Simulation summary

Formula  System  Functional  Remark  Result
isolated neutral Cl–Y atom pair  CM-frame energies, classical scattering off the repulsive wall of the lowest electronic state found  scalar-relativistic r2SCAN  not checked against measurements  diffusion cross-section Q⁽¹⁾ at E = 100 eV 4.16 Å²; diffusion cross-section Q⁽¹⁾ at E = 300 eV 2.46 Å²; diffusion cross-section Q⁽¹⁾ at E = 1000 eV 1.18 Å²; diffusion cross-section Q⁽¹⁾ at E = 3000 eV 0.568 Å²
an isolated pair of neutral F and Nb atoms  lowest electronic state found, classical scattering by the repulsive part of the potential, by centre-of-mass energy  scalar-relativistic ωB97M-V  not checked against measurements  diffusion cross-section Q⁽¹⁾ at E = 100 eV 2.68 Å²; diffusion cross-section Q⁽¹⁾ at E = 300 eV 1.65 Å²; diffusion cross-section Q⁽¹⁾ at E = 1000 eV 0.846 Å²; diffusion cross-section Q⁽¹⁾ at E = 3000 eV 0.384 Å²
isolated neutral K–Hf atom pair  CM-frame energies, classical scattering off the repulsive wall of the lowest electronic state found  scalar-relativistic MP2  not checked against measurements  diffusion cross-section Q⁽¹⁾ at E = 100 eV 4.31 Å²; diffusion cross-section Q⁽¹⁾ at E = 300 eV 2.60 Å²; diffusion cross-section Q⁽¹⁾ at E = 1000 eV 1.40 Å²
isolated neutral N–Hg atom pair  CM-frame energies, classical scattering off the repulsive wall of the lowest electronic state found  scalar-relativistic LDA  not checked against measurements  diffusion cross-section Q⁽¹⁾ at E = 100 eV 2.95 Å²; diffusion cross-section Q⁽¹⁾ at E = 300 eV 1.79 Å²; diffusion cross-section Q⁽¹⁾ at E = 1000 eV 0.923 Å²; diffusion cross-section Q⁽¹⁾ at E = 3000 eV 0.439 Å²
isolated neutral Kr–Tl atom pair  CM-frame energies, classical scattering off the repulsive wall of the lowest electronic state found  scalar-relativistic r2SCAN  not checked against measurements  diffusion cross-section Q⁽¹⁾ at E = 100 eV 5.49 Å²; diffusion cross-section Q⁽¹⁾ at E = 300 eV 3.46 Å²; diffusion cross-section Q⁽¹⁾ at E = 1000 eV 1.97 Å²; diffusion cross-section Q⁽¹⁾ at E = 3000 eV 1.07 Å²
isolated neutral Y–W atom pair  CM-frame energies, classical scattering off the repulsive wall of the lowest electronic state found  scalar-relativistic PBE0  not checked against measurements  diffusion cross-section Q⁽¹⁾ at E = 100 eV 4.89 Å²; diffusion cross-section Q⁽¹⁾ at E = 300 eV 3.23 Å²; diffusion cross-section Q⁽¹⁾ at E = 1000 eV 1.86 Å²; diffusion cross-section Q⁽¹⁾ at E = 3000 eV 1.03 Å²
isolated neutral S–Ge atom pair  CM-frame energies, classical scattering off the repulsive wall of the lowest electronic state found  scalar-relativistic MP2  not checked against measurements  diffusion cross-section Q⁽¹⁾ at E = 100 eV 3.35 Å²; diffusion cross-section Q⁽¹⁾ at E = 300 eV 1.95 Å²; diffusion cross-section Q⁽¹⁾ at E = 1000 eV 1.01 Å²; diffusion cross-section Q⁽¹⁾ at E = 3000 eV 0.476 Å²
an isolated pair of neutral F and Co atoms  lowest electronic state found, classical scattering by the repulsive part of the potential, by centre-of-mass energy  scalar-relativistic Hartree-Fock  not checked against measurements  diffusion cross-section Q⁽¹⁾ at E = 100 eV 2.29 Å²; diffusion cross-section Q⁽¹⁾ at E = 300 eV 1.27 Å²; diffusion cross-section Q⁽¹⁾ at E = 1000 eV 0.624 Å²; diffusion cross-section Q⁽¹⁾ at E = 3000 eV 0.283 Å²
an isolated pair of neutral Si and Xe atoms  lowest electronic state found, classical scattering by the repulsive part of the potential, by centre-of-mass energy  scalar-relativistic r2SCAN  not checked against measurements  diffusion cross-section Q⁽¹⁾ at E = 100 eV 4.64 Å²; diffusion cross-section Q⁽¹⁾ at E = 300 eV 2.61 Å²; diffusion cross-section Q⁽¹⁾ at E = 1000 eV 1.29 Å²; diffusion cross-section Q⁽¹⁾ at E = 3000 eV 0.607 Å²
an isolated pair of neutral Be and Ne atoms  lowest electronic state found, classical scattering by the repulsive part of the potential, by centre-of-mass energy  scalar-relativistic Hartree-Fock  not checked against measurements  diffusion cross-section Q⁽¹⁾ at E = 100 eV 1.25 Å²; diffusion cross-section Q⁽¹⁾ at E = 300 eV 0.611 Å²; diffusion cross-section Q⁽¹⁾ at E = 1000 eV 0.199 Å²; diffusion cross-section Q⁽¹⁾ at E = 3000 eV 0.0628 Å²
isolated neutral Tc–Bi atom pair  CM-frame energies, classical scattering off the repulsive wall of the lowest electronic state found  scalar-relativistic PBE0  not checked against measurements  diffusion cross-section Q⁽¹⁾ at E = 100 eV 5.83 Å²; diffusion cross-section Q⁽¹⁾ at E = 300 eV 3.75 Å²; diffusion cross-section Q⁽¹⁾ at E = 1000 eV 2.13 Å²; diffusion cross-section Q⁽¹⁾ at E = 3000 eV 1.19 Å²
isolated neutral Ga–Te atom pair  CM-frame energies, classical scattering off the repulsive wall of the lowest electronic state found  scalar-relativistic ωB97M-V  not checked against measurements  diffusion cross-section Q⁽¹⁾ at E = 100 eV 4.56 Å²; diffusion cross-section Q⁽¹⁾ at E = 300 eV 2.92 Å²; diffusion cross-section Q⁽¹⁾ at E = 1000 eV 1.64 Å²; diffusion cross-section Q⁽¹⁾ at E = 3000 eV 0.858 Å²
isolated neutral Sc–Ru atom pair  CM-frame energies, classical scattering off the repulsive wall of the lowest electronic state found  scalar-relativistic PBE0  not checked against measurements  diffusion cross-section Q⁽¹⁾ at E = 100 eV 3.62 Å²; diffusion cross-section Q⁽¹⁾ at E = 300 eV 2.36 Å²; diffusion cross-section Q⁽¹⁾ at E = 1000 eV 1.33 Å²; diffusion cross-section Q⁽¹⁾ at E = 3000 eV 0.670 Å²
isolated neutral Fe–Mo atom pair  CM-frame energies, classical scattering off the repulsive wall of the lowest electronic state found  scalar-relativistic LDA  not checked against measurements  diffusion cross-section Q⁽¹⁾ at E = 100 eV 3.49 Å²; diffusion cross-section Q⁽¹⁾ at E = 300 eV 2.31 Å²; diffusion cross-section Q⁽¹⁾ at E = 1000 eV 1.35 Å²; diffusion cross-section Q⁽¹⁾ at E = 3000 eV 0.713 Å²
an isolated pair of neutral S and Cr atoms  lowest electronic state found, classical scattering by the repulsive part of the potential, by centre-of-mass energy  scalar-relativistic CCSD(T)  not checked against measurements  diffusion cross-section Q⁽¹⁾ at E = 100 eV 3.07 Å²; diffusion cross-section Q⁽¹⁾ at E = 300 eV 1.84 Å²; diffusion cross-section Q⁽¹⁾ at E = 1000 eV 0.895 Å²; diffusion cross-section Q⁽¹⁾ at E = 3000 eV 0.405 Å²
isolated neutral Li–Lu atom pair  CM-frame energies, classical scattering off the repulsive wall of the lowest electronic state found  scalar-relativistic CCSD(T)  not checked against measurements  diffusion cross-section Q⁽¹⁾ at E = 100 eV 2.13 Å²; diffusion cross-section Q⁽¹⁾ at E = 300 eV 1.11 Å²; diffusion cross-section Q⁽¹⁾ at E = 1000 eV 0.500 Å²; diffusion cross-section Q⁽¹⁾ at E = 3000 eV 0.212 Å²